S on N's site with added H near the interface of Si3N4 on the polar faces of GaN (depth 3.9 Å in the GaN, Ga-polar (0001) face against Si3N4, interface 1) was studied in r²SCAN (remark: one site in one model; not checked against measurements), where its energy gained by binding H, relative to interstitial H 4.9 Å into GaN, for E_F at the GaN valence-band edge equals -0.72 eV, its binding energy of H (positive for bound) referenced to the H interstitial 4.9 Å deep in GaN, E_F at midgap of GaN equals -0.72 eV and its energy to release H into an interstitial site 4.9 Å into GaN, Fermi level at the GaN conduction-band minimum equals -0.04 eV.